Simulation summary

When CaZn$_{2}$S$_{2}$Se (P3m1) is calculated with PBEsol+D3(BJ), the hole mass (harmonic mean over directions) is 0.457 m_e. We ran GGA-PBEsol on cubic Cs$_{3}$Sb (Fm$\bar{3}$m) (+2.4% uniaxial strain along [110]) and found that its hole mass (harmonic mean over directions) is 0.601 m_e, its energy relative to the unstrained cell is 0.983 meV/atom and its uniaxial stress, positive in tension is 0.302 GPa. We ran MS2 on La2YAlO6 (Pm) (remark: doubtful) and found that its hole mass (harmonic mean over directions) is 2.542 m_e. We ran GLLB-SC on Tl2As2SnS6 (P-3) (+2.4% biaxial strain in the (0001) plane, other dimensions held) and found that its hole mass (harmonic mean over directions) is 0.883 m_e. We ran GGA-PBE on BeHfP$_{2}$ (R3m) (at 1 GPa) and found that its hole mass (harmonic mean over directions) is 0.609 m_e. We ran PBEsol+D3(BJ) on ordered MgS$_{0.5}$Se$_{0.5}$ (R$\bar{3}$m) (+1.2% biaxial strain in the (11-20) plane) and found that its hole mass (harmonic mean over directions) is 0.391 m_e, its energy relative to the unstrained cell is 2.606 meV/atom and its mean in-plane stress, positive in tension is 1.850 GPa. When AuBiF4 (Cmmm) is calculated with r2SCAN+D3(BJ) (remark: doubtful), the hole mass (harmonic mean over directions) is 2.748 m_e. When BeGeS3 (R3m) is calculated with PBE+D3(BJ), the hole mass (harmonic mean over directions) is 0.550 m_e. We ran optB88-vdW on ordered In$_{0.25}$Ga$_{0.75}$Se (P3m1) and found that its hole mass (harmonic mean over directions) is 0.192 m_e. We ran GLLB-SC on HfSnTe2Se2 (C2, No. 5) (-1.5% uniaxial strain along [100]) and found that its hole mass (harmonic mean over directions) is 0.694 m_e. We ran GGA-PBEsol on InBN$_{2}$ (R$\bar{3}$m) and found that its hole mass (harmonic mean over directions) is 0.468 m_e. When 15R-ZnS is calculated with mBJ, the hole mass (harmonic mean over directions) is 0.591 m_e. In experiments on ZnS (phase not stated), the hole mass is 0.59 m_e. We ran mBJ on InScAl$_{2}$N$_{4}$ (Pm) (on the lattice of InGaAl2N4) (remark: doubtful) and found that its hole mass (harmonic mean over directions) is 1.905 m_e. When HfWO$_{5}$ (Pmn2$_{1}$) (+2% biaxial strain in the (100) plane) is calculated with GGA-PBE, the hole mass (harmonic mean over directions) is 1.537 m_e, the energy relative to the unstrained cell is 10.03 meV/atom and the mean in-plane stress, positive in tension is 5.582 GPa. We ran PBEsol+D3(BJ) on Mg$_{6}$ZnSe$_{7}$ (R$\bar{3}$m) and found that its hole mass (harmonic mean over directions) is 0.653 m_e. We ran r²SCAN on ordered Hf$_{0.25}$Zr$_{0.75}$O$_{2}$ (Cmmm) and found that its hole mass (harmonic mean over directions) is 1.941 m_e. When ordered WS$_{1.25}$Se$_{0.75}$ (Pm) (+1% biaxial strain in the (001) plane) is calculated with r2SCAN+D3(BJ), the hole mass (harmonic mean over directions) is 0.682 m_e, the energy relative to the unstrained cell is 3.149 meV/atom and the mean in-plane stress, positive in tension is 2.709 GPa. When Sr$_{2}$HfTiO$_{6}$ (C2/m) is calculated with r²SCAN (remark: doubtful), the hole mass (harmonic mean over directions) is 1.646 m_e. We ran MS2 on BaCaZr$_{2}$O$_{6}$ (I$\bar{4}$2m) (on the lattice of SrCaZr2O6) and found that its hole mass (harmonic mean over directions) is 1.304 m_e. We ran GGA-PBEsol on zinc blende BP and found that its hole mass (harmonic mean over directions) is 0.277 m_e. When WMoS3Se (P3m1) (-1% biaxial strain in the (0001) plane) is calculated with GFN1-xTB (tight binding), the hole mass (harmonic mean over directions) is 0.765 m_e, the energy relative to the unstrained cell is 2.286 meV/atom and the mean in-plane stress, positive in tension is -2.115 GPa. We ran r²SCAN on Rb$_{3}$As$_{5}$O$_{9}$ (P31m) (on the lattice of Cs3As5O9) (remark: doubtful) and found that its hole mass (harmonic mean over directions) is 2.173 m_e. We ran GGA-PBEsol on Cu$_{2}$InGaO$_{4}$ (P$\bar{3}$m1) (-2% uniaxial strain along [0001]) (remark: doubtful) and found that its hole mass (harmonic mean over directions) is 2.616 m_e. When In$_{2}$Al$_{3}$P$_{3}$As$_{2}$ (R3m) (+1.6% biaxial strain in the (0001) plane) is calculated with GGA-PBEsol, the hole mass (harmonic mean over directions) is 0.228 m_e, the energy relative to the unstrained cell is 5.543 meV/atom and the mean in-plane stress, positive in tension is 2.349 GPa. When Sn$_{2}$SrCaZr$_{4}$O$_{12}$ (I4/mmm) is calculated with LDA, the hole mass (harmonic mean over directions) is 1.158 m_e. We ran MS2 on WMoSe$_{2}$Te$_{2}$ (P3m1) (+2% biaxial strain in the (0001) plane) and found that its hole mass (harmonic mean over directions) is 0.908 m_e. When CdHg$_{2}$Zn$_{2}$S$_{5}$ (Imm2) is calculated with mBJ, the hole mass (harmonic mean over directions) is 0.554 m_e. We ran GGA-PBEsol on Y$_{2}$O$_{3}$ (P2$_{1}$/m) (+0.75% biaxial strain in the (010) plane) and found that its hole mass (harmonic mean over directions) is 1.181 m_e, its energy relative to the unstrained cell is 1.506 meV/atom and its mean in-plane stress, positive in tension is 2.509 GPa. We ran r²SCAN on MgZnSi$_{2}$O$_{6}$ (R3) and found that its hole mass (harmonic mean over directions) is 2.063 m_e. When ScBa$_{2}$TaO$_{6}$ (P4/mmm) is calculated with GGA-PBEsol (remark: doubtful), the hole mass (harmonic mean over directions) is 0.771 m_e. When In8P7As (Cm) (-3% biaxial strain in the (010) plane, other dimensions held) is calculated with GGA-PBE, the hole mass (harmonic mean over directions) is 0.141 m_e, the energy relative to the unstrained cell is 22.62 meV/atom and the mean in-plane stress, positive in tension is -4.768 GPa. We ran LDA on ordered Mg$_{0.2}$Zn$_{0.8}$O (I$\bar{4}$m2) (-4.5% biaxial strain in the (100) plane, other dimensions held) and found that its hole mass (harmonic mean over directions) is 0.643 m_e.